First-principles data

* NaNO2 (Imm2), (110) surface, 14.8 Å film: PBE conduction band minimum below the vacuum level 3.30 eV
* SrBiS₂F (P4/nmm, No. 129), two-dimensional (2D) nanosheet, 1 layer: rev-vdW-DF2 conduction band minimum below the vacuum level 4.56 eV
* alpha-CsCl, (110) surface, 14.4 Å film: HSE06@PBE conduction band minimum below the vacuum level 0.77 eV
* ordered MgBr₁.₅Cl₀.₅, two-dimensional (2D) nanosheet: HSE06@PBE conduction band minimum below the vacuum level 2.77 eV
* BiSbTe3 (R3m), sheet, 2 layers: PBE+D3(BJ) (remark: doubtful) conduction band minimum below the vacuum level 4.39 eV
* GeBiGaSe₄, two-dimensional (2D) nanosheet: r2SCAN conduction band minimum below the vacuum level 4.81 eV
* Li₄AlTaO₆ (Amm2, No. 38), (010) surface, 10.3 Å film: LDA conduction band minimum below the vacuum level 2.31 eV
* wurtzite CdS, (112̄0) surface, 4.1 Å film: PBEsol+D3(BJ) conduction band minimum below the vacuum level 3.50 eV [observed: CdS (P63mc): electron affinity = 4.5 eV]
* orthorhombic AgInS₂, (010) surface, 16.3 Å film: LDA conduction band minimum below the vacuum level 5.15 eV
* K₄PtNiH₄ (P4/mmm, No. 123), (110) surface, 8.5 Å film: PBE conduction band minimum below the vacuum level 2.15 eV
* ordered Cs₀.₅Rb₀.₅Cl (P3̄m1, No. 164), (101̄0) surface, 16.0 Å film: HSE06@PBE conduction band minimum below the vacuum level 1.47 eV
* Cu₂WS₄, two-dimensional (2D) nanosheet: PBEsol conduction band minimum below the vacuum level 4.08 eV
* Ga₃Al₂As₃Sb₂ (I4̄m2, No. 119), (100) surface, 4.2 Å film: SCAN conduction band minimum below the vacuum level 4.04 eV
* ordered In₀.₅Ga₀.₅N (Pmc2₁, No. 26), (010) surface, 5.8 Å film: PW91 conduction band minimum below the vacuum level 4.07 eV
* Ga2AlNP2 (Imm2), (100) surface, 7.3 Å film: PBE0@PBE conduction band minimum below the vacuum level 4.08 eV
* AlB₂N₃ (Imm2, No. 44), (100) surface, 6.8 Å film: LDA conduction band minimum below the vacuum level 3.67 eV